- amorphous InGaZnO₄ (a-InGaZnO₄), O atom (bonded to 1 In, 1 Ga and 1 Zn; to 2 In and 1 Ga without the defect; 3.33 Å from the defect) at interstitial H (charge -1; as a hydroxyl; nearest metals Ga at 2.4 Å, In at 2.6 Å, Ga at 2.7 Å, Zn at 2.8 Å and In at 3.3 Å): LAK on r2SCAN geometries (remark: such values missed their lab check; a learned potential made the glass; it may ionize in a larger cell; metals trap two of the electrons, and in HSE06 such forms are almost never as stable as charge +1) ¹⁷O quadrupolar coupling constant C_Q 3.02 MHz